First-principles data

Crystal  Symmetry  System  Method  Remark  Result  lab value
B31 NiSi  -  -  DFT-LDA  doubtful: it includes the strain energy of another functional's geometry  formation energy -0.57 eV/atom  formation enthalpy -85.3 kJ/mol (298 K)
In  I4/mmm  -  DFT (r2SCAN)  doubtful: it relaxed to a cell whose proportions differ from the given one's by over 8%  elastic constant C44 0.13 GPa  C44 6.55 GPa (single crystal, 293 K)
monoclinic intermetallic TiMo  C2/m  -  WC  doubtful: it includes the strain energy of another functional's geometry  formation energy 0.08 eV/atom  -
Cd4ZnTe5  Imm2  -4.5% biaxial strain in the (001) plane  DFT (PBE)  -  volume 33.5 Å³/atom  -
monoclinic SbS2  C2/c  -  PET-MAD-S 1.6 (machine-learned potential)  -  volume 24.4 Å³/atom  -
tetragonal V2Se5 (vanadium selenide)  I4/mmm  under 2 GPa  revPBE  -  volume 34.4 Å³/atom  -
tetragonal CsRbSr2I6 (cesium rubidium strontium iodide)  P4/mmm  -  DFT (PBEsol)  -  density 3.771 g/cm³; mean distance to the nearest neighbour 3.428 Å; lattice constant a 6.335 Å; lattice constant c 12.67 Å; mean distance from the Sr site to its 6 nearest neighbours 3.168 Å  -
bismite (Bi2O3)  -  -  AM05  -  hole mass (harmonic mean over directions) 1.196 m_e  -